First-principles data

With hybrid DFT (HSE06), we obtain for Re on the Si site in 4H-silicon carbide (4H polytype, charge 0, spin 1/2, on the hexagonal site of Si, about Cs symmetry, nucleus: Si with 4 C at 1.88 to 1.89 Å, 3.14 Å from the atom with the most spin, mean of 2 alike) (remark: a mean over unlike nuclei or directions; the isotropic part lacks core polarization) a principal ²⁹Si hyperfine value (smallest in size) of -9.65 MHz, a principal ²⁹Si hyperfine value (middle in size) of -10.2 MHz and a principal ²⁹Si hyperfine value (largest in size) of -13.9 MHz.